First-principles data

With rev-vdW-DF2, we obtain for β-cristobalite SiO2 in I-42d, no. 122 a directionally averaged hole effective mass (harmonic mean) of 5.404 m0. Calculations on rhombohedral LiNbO3 in R3c, no. 161 (at 4 GPa) with DFT (PBE) yield a directionally averaged hole effective mass (harmonic mean) of 1.910 m0. Calculations on tetragonal Al2AsSb in P-4m2, no. 115 ((001)-plane biaxial strain: +0.75%) with DFT (PBE) yield a directionally averaged hole effective mass (harmonic mean) of 0.196 m0. With DFT-LDA, we obtain for tetragonal YGaN2 in P-4m2, no. 115 ((001) biaxial strain, ε∥ = -3%, ε⊥ = 0) a directionally averaged hole effective mass (harmonic mean) of 1.211 m0. With DFT (PBEsol), we obtain for tetragonal InAl2As2Sb in I-4m2, no. 119 (using the InAl2P2Sb cell parameters) a directionally averaged hole effective mass (harmonic mean) of 0.170 m0. Calculations on LiZnP in F-43m (at 8 GPa) with r2SCAN meta-GGA yield a directionally averaged hole effective mass (harmonic mean) of 0.246 m0. Calculations on trigonal Ca3Sb2 in P-3m1, no. 164 with DFT (PBEsol) yield a directionally averaged hole effective mass (harmonic mean) of 0.263 m0, a G_VRH of 16.59 GPa, a Hill Young's modulus EH of 43.15 GPa, an elastic stiffness coefficient c11 of 65.61 GPa and an elastic stiffness coefficient c12 of 30.04 GPa. With GLLB-SC, we obtain for rutile MgF2 in P42/mnm, no. 136 (at 6 GPa) a directionally averaged hole effective mass (harmonic mean) of 3.511 m0. With DFT (PBEsol), we obtain for trigonal PbAs2O6 in P-31m, no. 162 (using the PbSb2O6 cell parameters) a directionally averaged hole effective mass (harmonic mean) of 0.734 m0. Calculations on trigonal BaSb2O6 in P-31m, no. 162 with DFT (PBEsol) (remark: doubtful) yield a directionally averaged hole effective mass (harmonic mean) of 2.358 m0. Calculations on antifluorite Na2Te with DFT (PBEsol) yield a directionally averaged hole effective mass (harmonic mean) of 0.618 m0, a G_VRH of 11.32 GPa, a Hill Young's modulus EH of 28.59 GPa, an elastic stiffness coefficient c11 of 34.20 GPa and an elastic stiffness coefficient c12 of 13.09 GPa. With r2SCAN meta-GGA, we obtain for CaCN2 in R-3m (on the lattice of CdCN2) a directionally averaged hole effective mass (harmonic mean) of 0.788 m0. With GLLB-SC, we obtain for AgNCO in R3m a directionally averaged hole effective mass (harmonic mean) of 1.361 m0. With DFT (PBE), we obtain for CuAu-ordered GaAlN2 in P-4m2, no. 115 ((001)-plane biaxial strain: +0.8%) a directionally averaged hole effective mass (harmonic mean) of 0.521 m0. With GFN1-xTB (tight binding), we obtain for zinc blende SiC (at 20 GPa) a directionally averaged hole effective mass (harmonic mean) of 0.735 m0. When SiC (3C, F-43m) at ambient pressure is measured, the hole mass is 0.45 m_e. Calculations on ilmenite-type MgSnO3 in R-3 with DFT (PBEsol) yield a directionally averaged hole effective mass (harmonic mean) of 1.813 m0, a G_VRH of 78.68 GPa, a Hill Young's modulus EH of 201.4 GPa, an elastic stiffness coefficient c11 of 289.0 GPa and an elastic stiffness coefficient c12 of 124.2 GPa. With DFT (PBE), we obtain for tetragonal CdZnS2 in P-4m2, no. 115 a directionally averaged hole effective mass (harmonic mean) of 0.324 m0. Calculations on rhombohedral NaPCO in R3m, no. 160 with SCAN yield a directionally averaged hole effective mass (harmonic mean) of 1.207 m0. Calculations on rhombohedral B6P in R-3m, no. 166 ((0001)-plane biaxial strain: -1.2%) with DFT (PBEsol) yield a directionally averaged hole effective mass (harmonic mean) of 0.740 m0, a strain energy per atom of 4.919 meV/atom and a mean in-plane stress σ∥ (positive = tensile) of -6.790 GPa. Calculations on PbZn2S2Se in I-4m2 with DFT (PBEsol) yield a directionally averaged hole effective mass (harmonic mean) of 0.387 m0. Calculations on delafossite CuInO2 in R-3m with DFT (PBE) (remark: doubtful: the gap is so narrow that the bands may be inverted) yield a directionally averaged hole effective mass (harmonic mean) of 3.660 m0. With DFT (PBE), we obtain for antifluorite Na2S in Fm-3m (remark: doubtful) a directionally averaged hole effective mass (harmonic mean) of 0.990 m0. With DFT-LDA, we obtain for trigonal YAlN2 in P3m1, no. 156 ((0001) biaxial strain, ε∥ = +2%, ε⊥ = 0) a directionally averaged hole effective mass (harmonic mean) of 2.842 m0, a strain energy per atom of 9.713 meV/atom and a mean in-plane stress σ∥ (positive = tensile) of 5.676 GPa. Calculations on half-Heusler TiNiSn (at 5 GPa) with DFT (PBEsol) yield a directionally averaged hole effective mass (harmonic mean) of 0.906 m0. With DFT-LDA, we obtain for cubic Cs2NaYBr6 in Fm-3m, no. 225 (using the Cs2NaYCl6 cell parameters) (remark: doubtful) a directionally averaged hole effective mass (harmonic mean) of 0.917 m0. Calculations on trigonal HfSiC2 in P3m1, no. 156 ((0001)-plane biaxial strain: +1.6%) with optB88-vdW yield a directionally averaged hole effective mass (harmonic mean) of 2.281 m0, a strain energy per atom of 5.316 meV/atom and a mean in-plane stress σ∥ (positive = tensile) of 3.743 GPa. Calculations on cubic BAs in F-43m (+1.2% biaxial strain in the (111) plane) with DFT (PBE) yield a directionally averaged hole effective mass (harmonic mean) of 0.233 m0, a strain energy per atom of 4.201 meV/atom and a mean in-plane stress σ∥ (positive = tensile) of 3.909 GPa. With DFT (PBE), we obtain for trigonal Ga2AlN3 in P3m1, no. 156 a directionally averaged hole effective mass (harmonic mean) of 0.467 m0. Calculations on spinel MgGa2O4 in Fd-3m with DFT (PBE) yield a directionally averaged hole effective mass (harmonic mean) of 1.458 m0. Calculations on ZnTe ((001)-plane biaxial strain: -1.2%) with LAK yield a directionally averaged hole effective mass (harmonic mean) of 0.237 m0, a strain energy per atom of 3.010 meV/atom and a mean in-plane stress σ∥ (positive = tensile) of -1.213 GPa. Experimentally, unstrained ZnTe (zincblende, F-43m) has a hole mass of 0.65 m_e. With DFT (PBE), we obtain for cubic ZnS ((001)-plane biaxial strain: +1.6%) a directionally averaged hole effective mass (harmonic mean) of 0.369 m0. Experimentally, unstrained ZnS (zincblende, F-43m) has a hole mass of 0.59 m_e (300 K). Calculations on Pb2MgS2Se in P-3m1 with DFT (PBEsol) (remark: doubtful: the gap is so narrow that the bands may be inverted) yield a directionally averaged hole effective mass (harmonic mean) of 0.230 m0.